Simulation summary

pyrochlore Mn2Y2O7(331) surface by r²SCAN+U (remark: may be polar) -> surface energy 1.57 J/m2
NdNaBr4(010) surface (P-1, No. 2) by r²SCAN+rVV10 -> surface energy 0.24 J/m2
MnFe4Ga (P-1), (12-2) surface by DFT-r2SCAN -> surface energy 2.04 J/m2
ullmannite-type IrSbSe(110) surface by r²SCAN+rVV10 -> surface energy 1.80 J/m2
TiNdGe(001) surface (P4/nmm, No. 129) by DFT-r2SCAN -> surface energy 0.59 J/m2
CaNiSn3 (I4mm), (100) surface, no spin by DFT-r2SCAN -> surface energy 0.59 J/m2
ZnMg4Ca(001) surface (Pmma, No. 51) by DFT-r2SCAN -> surface energy 0.72 J/m2
Ga6TiLi(112) surface (P4/mmm, No. 123) by DFT-r2SCAN -> surface energy 0.72 J/m2
CdCu2GeSeS3(010) surface (Cm, No. 8) by DFT-r2SCAN -> surface energy 0.60 J/m2
ordered Ba0.5Sr0.5Hf0.5Zr0.5O3(211) surface (F-43m, No. 216) by DFT-r2SCAN -> surface energy 1.52 J/m2
Ag2ZnGeTe4 (I-4), (123) surface by r²SCAN+rVV10 (remark: may be polar) -> surface energy 0.49 J/m2
Ir3Ti4(021) surface (P-1, No. 2) by DFT-r2SCAN -> surface energy 1.97 J/m2
VO2(60-1) surface (C2, No. 5) by DFT-r2SCAN -> surface energy 0.89 J/m2
HfAgRbSe3(152) surface (Cmcm, No. 63) by r²SCAN+rVV10 -> surface energy 0.49 J/m2
antifluorite Rb2Te (Fm-3m), (110) surface by DFT-r2SCAN -> surface energy 0.19 J/m2
ZnTiNb2O8 (C2/c), (130) surface by r²SCAN+rVV10 -> surface energy 1.15 J/m2